When HgCd2Te2Se in Cmc21 (at 300 K) is calculated with r2SCAN+rVV10, the cubic anharmonic force as a percentage of the harmonic force at classical thermal displacements is 25, the percentage of the inverse lifetime of heat-carrying phonons due to four-phonon collisions is 33 and the tunnelling contribution as a percentage of thermal conductivity is 15. When Li3ScB2O6 in P21/c, monoclinic is calculated with hybrid DFT (HSE06), the ε∞ is 2.85, the refractive index n is 1.69, the birefringence is 0.050, the R (below Eg) is 0.065 and the electronic polarizability αe is 10.4 Å³ per formula unit. When AlInCu2Se2S2 in C2, monoclinic is calculated with r2SCAN with spin–orbit coupling (remark: The undoped crystal's own electrons and holes change the coefficient by 10 μV/K or more up to 10¹⁸ per cm³ at 900 K, and the second set's often at heavier doping and lower temperature too. Those values hang on the gap, and on giving electrons and holes the same relaxation time. r2SCAN usually makes a gap too narrow. HSE06 gives these bands a gap of 1.71 eV), the intrinsic Seebeck coefficient at 600 K is -580 μV K⁻¹ and the intrinsic Seebeck coefficient at 900 K is -387 μV K⁻¹. We ran r2SCAN+U on Zn3CoAl8O16 in P-4m2 and found that its hull distance is 0.0 meV per atom and its crystallographic density Dx is 4.57 g/cm3.